Formula	Space group	System	Functional	Remark	Net magnetic moment [μB per atom]
CsMo2O8V(10-10) slab	P-3m1	9.8 Å film	HSE06	-	0.2
MnTa(110) slab	Pm-3m	6.4 Å film	HSE06	-	0.8
C2Nb2V	-	(001)-oriented film, about 11 Å thick (on the ordered crystal's own axes), with Cr for the outermost V	r2SCAN	-	0.4
Mg4Zn3NiO8	P3m1	-	PBEsol	-	0.1
CoFe2Mn	-	(11-20)-oriented film, about 7 Å thick, with Re for the outermost Mn	MS-B86bl	doubtful	1.1
F6MoNa(001) slab	Fm-3m	8.4 Å film	HSE03	-	0.1
NaCl-type neptunium arsenide(001) slab	-	5.7 Å film	LDA	-	2.0
In2MnNiO6	P21/c	-	HSE06	-	0.5
CoNi2Pd(110) slab	P4/mmm	7.3 Å film	vdW-DF2	-	0.9
Ag2Cu6Ni3Rh	I4mm	-	HSE06	-	0.2
Cu2FeNi(110) slab	P4mm	5.3 Å film	r2SCAN	-	1.0
YbVO4	I41/amd	(100) surface, 3.5 Å film	HSE06	-	0.2
Ni4Au2Cu3	C2/m	-	HISS	-	0.4
Cu2NiRh(010) slab	C2/m	7.7 Å film	BLYP	-	0.2
AlMnNiRu	F-43m	-	r2SCAN	-	1.0
KMnCl3	P4/mbm	(101) surface, 8.1 Å film	SCAN+rVV10	not the ground state	1.0
CsCu2Np2RbS6	Amm2	-	LDA	-	0.5
Ge4Hf2Mn3	Fmmm	-	r2SCAN-L	-	0.6
Co2Ni2Ru3(010) slab	Cm	3.9 Å film	BEEF-vdW	-	0.5
CuGd3O6(110) slab	P-1	11.8 Å film	r2SCAN	-	2.1
RhCo5Ni	R3m	(11-20) surface, 5.0 Å film	r2SCAN	-	1.6
cubic double perovskite CrNbO6Sr2	-	-	r2SCAN	not the ground state	0.3
Ni5O8	C2/m	-	r2SCAN	not the ground state	0.3
AlCo5Ga4(110) slab	P4/mmm	4.0 Å film	PBEsol	-	0.3
Co2Pt	Pnma	-	LDA	-	1.2
IrCo5	Cm	(010) surface, 7.6 Å film	r2SCAN	-	1.7
GeNiO3(11-20) slab	R-3	9.9 Å film	PBEsol	-	0.4
Al4Ir2Mn(0001) slab	R-3m	6.7 Å film	PBEsol	doubtful	0.4
Fe3Ir	Fm-3m	-	PBEsol	-	2.2
Cr2O6Re(100) slab	P42/mnm	6.7 Å film	r2SCAN+rVV10	-	0.7
F3InMn(100) slab	C2/m	21.6 Å film	r2SCAN+rVV10	not the ground state	1.0
Li2UBr6	P-31c	sheet, 1 layer	HSE06+D3(BJ)	not the ground state	0.2